* TaPt3 (Fm-3m): PBEsol formation energy from the elements -0.4 eV atom⁻¹